DFT results

Formula  Space group  System  Functional  Remark  Enthalpy of formation [eV atom⁻¹]  expt.
Ta3TiGe2Si6  C2  -  DFT-PBEsol  doubtful: it includes the strain energy of another functional's geometry  -0.50  -
SnSiO4  I4_1/amd, no. 141  -  DFT (LDA)  doubtful: it includes the strain energy of another functional's geometry  -2.43  -
HgGa2Te4  I-42m, no. 121  -  PET-OMAD-S (machine-learned potential)  -  -0.25  -
ZrMoN2  P-6m2  -  PET-MAD-S 1.6 (machine-learned potential)  -  -1.04  -
Sb4Se3S3  Pmn2_1, no. 31  -  PBE+D3(BJ)  -  -0.32  -
Pb4S2TeSe  Fmm2  -  MACE-MPA-0 (machine-learned potential)  -  -0.48  -
defect chalcopyrite CdAl2Se4  I-4  -  PET-OMAD-S+D3(BJ) (machine-learned potential)  -  -0.71  -
MoOS  P4/nmm, no. 129  sheet, 1 monolayer  DFT-PBE  doubtful: it includes the strain energy of another functional's geometry  -0.82  -
Co3Cu  Pm-3m, no. 221  -  DFT-PBEsol  doubtful: it includes the strain energy of another functional's geometry  0.15  -
Tl2O  R-3m, no. 166  -  r2SCAN+D4  -  -0.71  formation enthalpy -0.618 eV/atom (298 K)
Na4SeS5  Cm, no. 8  -  PET-OMat-S+D3(BJ) (machine-learned potential)  -  -0.80  -
Mg3ZnO4  R-3m, no. 166  -  DFT (LDA)  doubtful: it includes the strain energy of another functional's geometry  -2.53  -